Se substituting for Ge in plane 1 at the interface of amorphous Ti<sub>0.50</sub>(Si,Ge)0.50 on Si<sub>0.5</sub>Ge<sub>0.5</sub> (site 3, with 3 Ti, 2 Ge and 1 Si neighbors, sample 2) | r²SCAN (VASP, relaxed) | segregation energy from the bulk: -1.76 eV | shift of the electron barrier: 0.0677 eV | volume added by the dopant: 8.88 Å³
oxygen adsorbed on Pd(111) after dosing 30 L O<sub>2</sub> at 400 K | kinetic Monte Carlo on the mean of r²SCAN and BEEF-vdW | oxygen coverage: 0.10 ML
Si⁰–Si²⁺–O diffusion pathway for antimony at the interface between (001) silicon and SiO<sub>2</sub> (model A, entry 34: Si–Si = 2.38 Å, Si–O–Si = 142°) subjected to +3.0% strain | PET-MAD (a learned potential) | energy change in the hop: -0.350 eV | migration barrier: 0.409 eV
the insertion of CF2 into H3Si-F | OrbMol (a learned potential, on PBE0 structures) | insertion barrier: 75.83 kJ/mol | reaction energy: -77.54 kJ/mol
O* on the Re(0001)-supported V monolayer | the mean of r²SCAN and BEEF-vdW (remark: may be unconverged) | change in work function at 1/4 ML: -0.17 eV
chemisorbed oxygen on Al(111) | HSE06 (our DFT code, free layers: 2, k points: 12, layers: 4) (remark: may be unconverged) | change in work function at 1/4 ML: -0.10 eV
Sb for Si in the film (site 1, with 4 Pt as neighbours) at a contact of amorphous Pt0.50Si0.50 on Si, sample 2 | a tunnelling model on r²SCAN (VASP, relaxed) | log10 of the contact resistivity in Ω cm²: -8.86
(10-14) grain boundary in Ru, second form, with O in hole 2 and C in hole 3 and C for its tight atom | PET-MAD (a learned potential) | segregation energy per defect: -1.09 eV | boundary energy: -0.285 J/m² | excess volume: 0.700 Å